DFT results

amorphous Zr90Ti10 oxide
functional: r2SCAN meta-GGA
remark: a learned potential made the glass
static dielectric constant: 23.9

Sn0.7In0.18Al0.06Ga0.06O1.85 glass
functional: r2SCAN meta-GGA
remark: a learned potential made the glass
static dielectric constant: 14.1

amorphous C51Si31H18 at 2.512 g/cm³
functional: r2SCAN meta-GGA
remark: a learned potential made the glass
static dielectric constant: 9.46

amorphous Zr77Al23 oxynitride with 23% N
functional: r2SCAN meta-GGA
remark: a learned potential made the glass
static dielectric constant: 21.6

Ta0.61Zr0.22Mg0.17O2.13 glass
functional: r2SCAN meta-GGA
remark: a learned potential made the glass
static dielectric constant: 18.9

amorphous Al75Hf10Zr10La5 oxide
functional: r2SCAN meta-GGA
remark: a learned potential made the glass
static dielectric constant: 11.6

amorphous Al54Ti33Ge13 oxide
functional: r2SCAN meta-GGA
remark: a learned potential made the glass
static dielectric constant: 12.7

indium tin oxide glass (Sn/(In+Sn) = 0.37)
functional: r2SCAN meta-GGA
remark: a learned potential made the glass
static dielectric constant: 16.2